First-principles data

## Cs2 Hg1 S2 [I4/mmm, no. 139]
r2SCAN+rVV10 results
total magnetic moment per atom: 0.00 μB/atom

## P2 S12 Sc2 Si1 Zr1 [P-1, no. 2]
r2SCAN+rVV10 results
mass density: 2.50 g/cm3
atomization energy per atom: 4.62 eV per atom

## F8 Mg1 Mo1 [P21, no. 4]
r2SCAN+rVV10 results
volume: 13.4 Å³/atom

## Au1 Co1 Cu2 Ge1 Re1 [I4/mmm, no. 139]
r²SCAN results
total magnetic moment per atom: 0.00 μB/atom

## Co1 Cu1 O2 Rb1 [P21, no. 4]
r2SCAN+U results
mass density: 4.17 g/cm3
signed distance to the hull of all other phases (positive above): 44 meV per atom

## NiFe2O4 [Pmma]
r2SCAN+U results
mass density: 5.26 g/cm3
signed distance to the hull of all other phases (positive above): 80 meV per atom
measured: NiFe2O4 (Fd-3m): density = 5.38 g/cm³ (theoretical (fully dense) density)

## YNiZn4 [Cmcm]
r²SCAN results
volume: 16.4 Å³/atom

## Ba1 F1 Sc1 [C2/c, no. 15]
r²SCAN results
volume: 30.1 Å³/atom

## Zr4V3CrAs4 [Pmmm], double counting: fixed, bands: pbesol, kelvin: 600
PBEsol+DMFT at 600 K with a fixed double counting results
magnetic-ion share of the DMFT DOS at the gap edge where that share is smaller (0 if gapless or if a wide band sets the gap): 0.00 %

## 2H-SnS2 [P-3m1]
r2SCAN+rVV10 results
shear modulus μ: 23 GPa
modulus of elasticity in tension: 56 GPa

## Al1 Cu1 Mg1 Te3 [Cc, no. 9]
r2SCAN+rVV10 results
mass density: 4.74 g/cm3
signed distance to the hull of all other phases (positive above): 26 meV per atom
atomization energy per atom: 3.45 eV per atom

## GaMo3O6 [C2/m]
r²SCAN results
maximum local magnetic moment: 1.05 μ_B
spontaneous magnetization: 0.00 T
modulus of the electron spin polarization P(EF): 0.00 %
magnetic energy difference ΔE = E_other − EFM (lowest-energy other order): -13 meV per magnetic atom

## AuGa3O6 [P2/m]
r²SCAN results
ΔHf: -1.56 eV per atom

## Pd5 Te1 [C2/m, no. 12]
PBEsol results
mass density: 11.61 g/cm3
signed distance to the hull of all other phases (positive above): 30 meV per atom
DOS at the Fermi level: 0.82 per eV per atom

## C2 Re2 W1(10-15) surface [P63/mmc, no. 194]
r²SCAN results
electron work function: 4.69 eV

## Co1 S5 Sb2 Sr1 [P212121, no. 19]
r2SCAN+rVV10 results
mass density: 4.51 g/cm3
signed distance to the hull of all other phases (positive above): 73 meV per atom
atomization energy per atom: 3.91 eV per atom

## TmAl3C3 [P63/mmc]
r²SCAN results
mass density: 5.55 g/cm3
signed distance to the hull of all other phases (positive above): -119 meV per atom

## Ge1 Sb2 Se5 [P21/c, no. 14], no spin
r2SCAN+rVV10 results
mass density: 5.22 g/cm3
atomization energy per atom: 3.17 eV per atom

## Nb2 O5 Zr1 [R-3, no. 148]
r²SCAN results
ΔHf: -2.99 eV per atom

## Ga1 Ir2 Mn1 [P4/mmm, no. 123]
PBEsol results
mass density: 15.81 g/cm3
signed distance to the hull of all other phases (positive above): 46 meV per atom
DOS at the Fermi level: 0.65 per eV per atom

## MnCo [Imma]
LDA results
spin-spiral wavenumber q (generalised Bloch theorem): 248 ° per nm

## titanium dioxide (TiO2) [P-31m, no. 162], no spin
r2SCAN+U results
mass density: 4.32 g/cm3
measured: TiO2 (phase not stated): density = 4.23 g/cm³ (fully dense)

## RuCu3Si3 [P1]
r²SCAN results
volume: 12.9 Å³/atom

## B2 Ru3 Ti1 [C2/m, no. 12]
r²SCAN results
ΔHf: -0.52 eV per atom

## Bi2 S5 Sn1 [P21/m, no. 11]
r²SCAN results
ΔHf: -0.42 eV per atom

## In3 Na1(112) surface [C2/m, no. 12]
r²SCAN results
remark: perhaps lowered by a distortion
specific surface energy: 0.52 J m⁻²

## Cs3 N2 Pr1 [P-421m, no. 113]
r²SCAN results
remark: 4f moments left out; the magnetic order is undecided
maximum local magnetic moment: 0.14 μ_B
spontaneous magnetization: 0.02 T
modulus of the electron spin polarization P(EF): 26 %

## In2B [P-1]
PBEsol results
total magnetic moment per atom: 0.00 μB/atom

## B6 Co4 O13 [I-43m, no. 217], element: Co
PBEsol+U+V results
average U value from linear response theory: 7.23 eV
linear-response inter-site V averaged over the ligands: 1.02 eV
PBEsol+U+V d-orbital weight at the VBM: 9 %

## Hf2 O3 Ti1 [P-62m, no. 189]
r2SCAN+rVV10 results
ΔHf: -2.82 eV per atom

## Cu2 Hf2 O5 [Immm, no. 71]
r²SCAN results
total magnetic moment per atom: 0.00 μB/atom

## Ba3 Ca1 Ge1 N4 [P21/c, no. 14]
r²SCAN results
volume: 20.7 Å³/atom